First-principles data

rVV10 predicts that Au8La2SrBa (Immm, no. 71) has a density of states within about 0.4 eV of the Fermi level of 0.579 states/eV per atom.
HSE12s predicts that MoWNbTa (I4/mmm, no. 139) has a density of states within about 0.4 eV of the Fermi level of 0.653 states/eV per atom and a highest zone-centre vibration of the computed cell of 256.8 cm⁻¹.